{"compound": "cadmium mercury zinc sulfide CdHgZn2S4", "space_group": "#156", "method": "Stillinger-Weber (force field)", "remark": "without LO-TO splitting", "top zone-centre optical mode [cm⁻¹]": 450}
{"compound": "Fe-Pd compound FePd", "space_group": "#166", "method": "GGA-PBE", "remark": "without LO-TO splitting", "top zone-centre optical mode [cm⁻¹]": 231}